First-principles data

r2SCAN run on NbAuZn (P-6m2) finished: net magnetic moment μ = 0.00 Bohr magnetons per atom
r²SCAN+rVV10 run on cesium hydrogen sulfate (P2₁, monoclinic) finished: net magnetic moment μ = 0.00 Bohr magnetons per atom
r2SCAN run on boron oxide (I4̄2d, tetragonal) finished: net magnetic moment μ = 0.00 Bohr magnetons per atom
r2SCAN run on NiBe2B2 (I4/mmm) finished: net magnetic moment μ = 0.00 Bohr magnetons per atom
r2SCAN run on LiCN (I4mm) finished: net magnetic moment μ = 0.00 Bohr magnetons per atom
r2SCAN run on CsPF6 (P63/mmc) finished: net magnetic moment μ = 0.00 Bohr magnetons per atom
PBE run on TiV₈ (I4/mmm, tetragonal) finished: net magnetic moment μ = 0.00 Bohr magnetons per atom
vdW-DF3-opt2 run on CuO₄P (C2/c, monoclinic) finished: net magnetic moment μ = 0.00 Bohr magnetons per atom